Simulation summary

crystal & space group & method & result \\
\hline
Cs3NaCr2O8 & P-3m1 & DFT (r2SCAN) & nearest-neighbour bond length d(Cr–O) 1.62 angstrom; nearest-neighbour bond length d(Na–O) 2.51 angstrom; nearest-neighbour bond length d(Cs–O) 2.98 angstrom \\
Yb$_{2}$Ti(BO$_{3}$)$_{2}$ & C2/m, no. 12 & r2SCAN+U & nearest-neighbour bond length d(B–O) 1.37 angstrom; nearest-neighbour bond length d(Ti–O) 2.12 angstrom; nearest-neighbour bond length d(Yb–O) 2.45 angstrom \\
CuZnGe2O6 & C2/c & DFT (r2SCAN) & nearest-neighbour bond length d(Ge–O) 1.72 angstrom; nearest-neighbour bond length d(Cu–O) 1.93 angstrom; nearest-neighbour bond length d(Zn–O) 1.93 angstrom \\
MgTa$_{3}$Fe$_{8}$ & P3m1, no. 156 & DFT (r2SCAN) & smallest iron–iron separation d$_{min}$ 2.39 angstrom; nearest-neighbour bond length d(Ta–Fe) 2.81 angstrom; nearest-neighbour bond length d(Mg–Fe) 2.84 angstrom \\
RbK2NpBr6 & P21/c & r2SCAN+U & nearest-neighbour bond length d(Np–Br) 2.89 angstrom; nearest-neighbour bond length d(K–Br) 3.30 angstrom; nearest-neighbour bond length d(Rb–Br) 3.31 angstrom \\
Ti$_{3}$CTe$_{3}$ & P2$_{1}$/m, no. 11 & r2SCAN+rVV10 & nearest-neighbour bond length d(Ti–C) 2.09 angstrom; nearest-neighbour bond length d(Ti–Te) 2.66 angstrom \\
CaIn4SnSe8 & R3m & r2SCAN+rVV10 & nearest-neighbour bond length d(In–Se) 2.64 angstrom; nearest-neighbour bond length d(Ca–Se) 2.75 angstrom; nearest-neighbour bond length d(Sn–Se) 2.83 angstrom \\
V$_{6}$Ni$_{7}$ & R-3m, no. 166 & DFT (r2SCAN) & smallest vanadium–vanadium separation d$_{min}$ 2.22 angstrom; smallest nickel–nickel separation d$_{min}$ 2.31 angstrom; nearest-neighbour bond length d(V–Ni) 2.53 angstrom \\
CaPd$_{2}$In$_{7}$ & I4/mmm, no. 139 & DFT (r2SCAN) & nearest-neighbour bond length d(Pd–In) 2.74 angstrom; smallest indium–indium separation d$_{min}$ 3.11 angstrom; nearest-neighbour bond length d(Ca–In) 3.26 angstrom \\
Ba$_{4}$As$_{2}$O & Cmce, no. 64 & r2SCAN+rVV10 & nearest-neighbour bond length d(Ba–O) 2.59 angstrom; nearest-neighbour bond length d(Ba–As) 3.26 angstrom \\
Tl3InPu2Te6 & C2/m & r2SCAN+rVV10 & nearest-neighbour bond length d(In–Te) 3.00 angstrom; nearest-neighbour bond length d(Pu–Te) 3.14 angstrom; nearest-neighbour bond length d(Tl–Te) 3.42 angstrom \\
PrCuS2 & P2_1/c, monoclinic & DFT (r2SCAN) & nearest-neighbour bond length d(Cu–S) 2.33 angstrom; nearest-neighbour bond length d(Pr–S) 2.85 angstrom \\